DFT results

Within r²SCAN+rVV10, CsNbWO5F2 (P1) is found to have a ρ of 5.43 g/cm3, an energy above the lowest-energy combination of other phases of 18 meV/atom and an atomisation energy per atom of 6.03 eV/atom.
TlSr2MoReTcO12 (P2/c) was studied in DFT-r2SCAN, where its ρ equals 5.61 g/cm3, its energy above the lowest-energy combination of other phases equals 9 meV/atom and its atomisation energy per atom equals 5.51 eV/atom.